DFT results

| Formula | Case | Functional | Remark | Result |
|---|---|---|---|---|
| BuPO3H2 adsorbed on α-cristobalite SiO2(101) with 4.9 single silanols per nm² | associative (non-dissociative) adsorption at 0.61 nm⁻² | r2SCAN+rVV10 | - | O-H(surf)···O hydrogen bond length (shortest, H···O) 1.60 angstrom; largest Δd(P-O) on adsorption -0.032 angstrom; largest Δd(O-H) on adsorption 0.029 angstrom |
| EtSH adsorbed on β-Si3N4(0001) with 6.0 OH and 6.0 NH per nm² | coverage 0.67 per nm², intact | r2SCAN+rVV10 | the surface is metastable, as it has a lower form | O-H(surf)···S hydrogen bond length (shortest, H···S) 2.40 angstrom |
| acetic acid adsorbed on TiN(111), with a full layer of O in the places of the next N, and H on one O in three | coverage 1.08 per nm², intact | r2SCAN+rVV10 | an idealized termination | shortest hydrogen bond (O-H···O), adsorbate H to acceptor 1.58 angstrom; largest Δd(O-H) on adsorption 0.044 angstrom; largest Δd(C-O) on adsorption -0.032 angstrom; largest Δd(C-H) on adsorption 0.003 angstrom |
| HNMe2 adsorbed on 4H-SiC(0001), with one OH on each top Si atom | associative (non-dissociative) adsorption at 1.02 nm⁻² | r2SCAN+rVV10 | an idealized termination | O-H(surf)···N hydrogen bond length (shortest, H···N) 1.50 angstrom |
| hydroxylated α-Al2O3(0001) (15.3 bridging OH per nm²) with adsorbed SiBr4 | associative (non-dissociative) adsorption at 0.73 nm⁻² | r2SCAN+rVV10 | - | O-H(surf)···Br hydrogen bond length (shortest, H···Br) 2.66 angstrom; largest Δd(Br-Si) on adsorption 0.008 angstrom |
| MeSO3H adsorbed on Si(100)-(2×1), with one OH and one H on each dimer, and every OH on the same side of the row | associative (non-dissociative) adsorption at 0.85 nm⁻² | r2SCAN+rVV10 | at best metastable, as a reacted form is lower in r2SCAN+rVV10 | shortest hydrogen bond (O-H···O), adsorbate H to acceptor 1.45 angstrom; largest Δd(O-H) on adsorption 0.078 angstrom; largest Δd(S-O) on adsorption -0.063 angstrom |